## HgCdTe2 (space group I-42d), temperature: 600, bands: hse06, carriers: holes, doping: 19
strained cells' levels (r²SCAN, without spin-orbit coupling) results
valence-band deformation potential: 2.5 eV